According to PBE+D3(BJ), a sheet of InGaSe2 (P3m1) (3 layers) has a mean nearest-neighbour distance of 2.572 Å, a distance between the outermost atomic planes of 21.44 Å and an average spacing between adjacent layers of 8.158 Å. According to DFT (PBE), ordered Sb2Se1.5Te1.5 (010) (C2/m) (6.2 Å slab) has an E_vac − EF of 4.88 eV. At the DFT (PBE) level, Ir (110) (5.5 Å slab) shows an electronic density of states near the Fermi level (within about 0.2 eV) of 1.797 states/eV per atom. According to r2SCAN meta-GGA, Si_i (q = 0) in ordered Ge1.5Si1.5N4 (R3) (28-atom supercell) has a largest host-atom relaxation distance of 0.659 Å.